Calculated properties

Calculations on the Cd_In defect in Mg-Rh-In compound Mg₆RhIn₂ [P31m] (sublattice concentration 1/12) with DFT-r2SCAN (remark: doubtful) yield a DOS near EF (about ±0.4 eV) of 0.352 states/eV per atom.
With DFT-PBEsol, we obtain for the Ir_Ru defect in filled skutterudite LaRu₄As₁₂ (sublattice concentration 1/8) a DOS near EF (about ±0.4 eV) of 0.358 states/eV per atom.
Calculations on the Ni-Cu-Zn compound NiCu₂Zn₃ [P-3m1] with DFT-r2SCAN yield a DOS near EF (about ±0.4 eV) of 0.352 states/eV per atom.
With DFT-r2SCAN, we obtain for the V_Mo⁰ defect in strontium molybdenum fluoride SrMoF₆ [Fm-3m] (supercell size: 32 atoms) (remark: doubtful: the average over energy may be far from the value at the Fermi level itself, and can even change the other way) a DOS near EF (about ±0.4 eV) of 0.396 states/eV per atom.
Calculations on Pt substituting for Rh in YRh4Ge2 [P42/mnm] (1 in 16) with DFT-HSE06 yield a DOS near EF (about ±0.4 eV) of 0.441 states/eV per atom.
With HSE03, we obtain for the Zn_Ca defect in calcium copper oxide CaCu₂O₃ [Pmmn] (sublattice concentration 1/8) (remark: doubtful: the cells may differ in a second way, such as a distortion that only some of them made, so their differences needn't come from the stated change) a DOS near EF (about ±0.4 eV) of 0.148 states/eV per atom.
Calculations on LaIr2Al3 [Cmcm] with r²SCAN+SOC yield a DOS near EF (about ±0.4 eV) of 0.444 states/eV per atom.
With AM05, we obtain for the Zn_Ge defect in V₆GeSb [Pm-3] (sublattice concentration 1/4) a DOS near EF (about ±0.4 eV) of 1.236 states/eV per atom.
Calculations on the Pt_Bi⁰ defect (site 2 of 2) in Pt-Pd-Bi compound PtPd₁₂Bi₃ [P4/mmm] (supercell size: 32 atoms) with DFT-PBEsol yield a DOS near EF (about ±0.4 eV) of 0.955 states/eV per atom.
Calculations on the V_C⁰ defect in Co₂HfCSi [Cmcm] (supercell size: 30 atoms) with r²SCAN+rVV10 yield a DOS near EF (about ±0.4 eV) of 0.639 states/eV per atom.
With DFT (LDA), we obtain for the W-Cr-Fe compound WCrFe [Imma] a DOS near EF (about ±0.4 eV) of 1.206 states/eV per atom.
With DFT-r2SCAN, we obtain for the Bi_Sn defect (site 3 of 5) in Si₆GeSn₅ [Cm] (sublattice concentration 1/15) a DOS near EF (about ±0.4 eV) of 0.154 states/eV per atom.
Calculations on the B_C defect in Si₅C [P-4m2] (sublattice concentration 1/8) with DFT (LDA) yield a DOS near EF (about ±0.4 eV) of 0.086 states/eV per atom.
Calculations on the As_Si defect in cubic V₃Si (sublattice concentration 1/8) with r²SCAN+SOC yield a DOS near EF (about ±0.4 eV) of 1.149 states/eV per atom.
With DFT-HSE06, we obtain for Sn3Si11C2 [P3m1] a DOS near EF (about ±0.4 eV) of 0.062 states/eV per atom.
Calculations on the V_Se⁰ defect in Ta₂InSe₂S₂ [Cm] (supercell size: 35 atoms) with DFT-HSE06 yield a DOS near EF (about ±0.4 eV) of 0.321 states/eV per atom.